[DFT-r2SCAN] Sr₂Ca₃Bi₂O₂ in No. 115: isotropic aggregate VS = 2.384 km s⁻¹, Debye temperature from elastic constants = 265.2 K
[SCAN+rVV10] monoclinic ZrO₂, lutetium-on-zirconium substitution, doped with 25% lutetium: calculated widest gap in the density of states around EF = 3.877 eV, calculated electronic gap between occupied and empty levels = 0.000 eV [observed: undoped ZrO2 (monoclinic, P21/c): band gap = 5.83 eV (direct)]
[rVV10] AsP₃ in No. 6, nanosheet, 4-layer (remark: doubtful): work function φ = 4.3 eV
[DFT-r2SCAN] Pb₂AlTaO₆ in No. 148, neutral missing oxygen atom, calculated in a cell of 40 atoms: calculated widest gap in the density of states around EF = 1.306 eV, calculated electronic gap between occupied and empty levels = 1.298 eV
[DFT-HSE06] ErCu₂Si₂ in No. 139: magnetization M = 0.5 Bohr magnetons per atom
[DFT-HSE06] CaAu₂In in No. 194, gallium-on-indium substitution, site fraction 1/8: substitution energy E_sub = 0.2 eV
[DFT-PBEsol] Sr₃Cu₂Ga₇ in No. 12: DOS within ~0.4 eV of EF = 0.398 states/eV per atom, Hill shear modulus = 39.93 GPa, Hill Young's modulus EH = 98.30 GPa, ν (Hill average) = 0.231, speed of sound (longitudinal, polycrystalline) = 4.288 km s⁻¹, isotropic aggregate VS = 2.537 km s⁻¹
[vdW-DF3-opt1] V4N3 in I4/mmm, (100) surface, 10.1 Å film: work function φ = 3.8 eV